Calculated properties

Within r2SCAN meta-GGA, the (1 1 0) face of iron(II) fluoride (C2/m, no. 12) (t_film = 3.7 Å) (remark: not the ground state) is found to have a valence band maximum below the vacuum level of 4.9 eV. Within r2SCAN meta-GGA, Zr2Ta3Fe (R-3m) is found to have a cell volume per atom of 19 Å³ per atom. Within WC, the neutral He_i defect in Ca1 Pb2 Te3 (P-3m1, no. 164) (vs. pure elements, 24 atoms/cell) (remark: doubtful: it includes the strain energy of another functional's geometry) is found to have an E_form of 0.7 eV. The In_Cd defect (site 2 of 4) in Cd4 S3 Te1 (Pm, no. 6) (substitution level 1/16) was studied in r2SCAN meta-GGA, where its energy of substitution equals 1.0 eV. H6 Li1 Rb2 Rh1 (P-3m1, no. 164) was studied in PET-OMat-S (machine-learned potential), where its cell volume per atom equals 16 Å³ per atom. A two-dimensional crystal of Ca2 I6 Mn1 (R-3, no. 148) (2-layer stack) was studied in HISS, where its largest on-site spin moment equals 4.753 μB. A two-dimensional crystal of manganese ditelluride (P-3m1, no. 164) (1 monolayer) was studied in HSEsol, where its calculated E_gap equals 0.0 eV. HfTaNb4N6 (P-6m2) was studied in r²SCAN+rVV10 (remark: doubtful: it includes the strain energy of another functional's geometry), where its ΔH_f equals -1.5 eV/atom. Within GGA-PBEsol, the neutral Pd_Pt defect in Mg1 Pd1 Pt1 Zr1 (F-43m, no. 216) (vs. pure elements, 32 atoms/cell) is found to have an E_form of 0.6 eV. A neutral Mg vacancy (site 2 of 3) in CaMg6VO8 (P4/mmm) (32-atom cell) was studied in BLYP, where its net spin magnetic moment per cell equals 4 μB and its largest on-site spin moment equals 1.812 μB. Fe2 Mn1 Ni2 (C2/m, no. 12) was studied in GGA-PBEsol (remark: doubtful), where its lattice parameter along the a axis equals 4.222 Å, its unit-cell parameter b equals 2.437 Å, its c equals 10.13 Å, its mass density equals 9.142 g/cm³, its mean nearest-neighbour distance equals 2.432 Å and its mean bond length at the Ni site for 12-fold coordination equals 2.452 Å. Within HSE06 hybrid DFT, Si substituting for As (site 5 of 5) in In8PAs7 (Pmm2) (1 in 14) is found to have a calculated max. energy gap near E_F of 0.301 eV and a calculated electronic gap between occupied and empty levels of 0.000 eV. Within HSE06 hybrid DFT, the (1 0 0) face of C1 N5 Nb4 Ta2 (C2/m, no. 12) (t_film = 16.9 Å) is found to have a work function Φ of 3.6 eV. Within r2SCAN meta-GGA, a neutral Sc-on-Pt antisite in Sc3PtC (Imma) (30-atom cell) is found to have a density of states within about 0.4 eV of the Fermi energy of 0.745 states/eV per atom. The neutral O_i defect in In1 La1 Mg1 Sc1 (F-43m, no. 216) (vs. pure elements, 32 atoms/cell) was studied in HSE06 hybrid DFT (remark: doubtful: it includes the strain energy of another functional's geometry), where its E_form equals -4.5 eV. The (010) surface of CoIn2 (Fddd) (9.4 Å film) was studied in HSEsol (remark: doubtful: it includes the strain energy of another functional's geometry), where its surface formation energy equals 0.1 J m-2.